At the r2SCAN level, Ir6Ta5Mg (Immm) shows a volume per atom of 15.7 Å^3/atom.